| Compound | Space group | Theory | Crystal density [g/cm³] | Decomposition energy (negative if stable) [meV atom⁻¹] | Cohesive energy (E_coh) [eV atom⁻¹] | Fermi-level density of states [per eV per atom] | experiment |
|---|---|---|---|---|---|---|---|
| Pt3La4Ge2Te2 | Imm2 | DFT (PBE) | 8.94 | 6 | 5.41 | 0.18 | - |
| LiIn | Fd-3m | r2SCAN meta-GGA | 5.08 | 12 | 2.35 | 0.16 | density 5.158 g/cm³ (single crystal, 293 K) |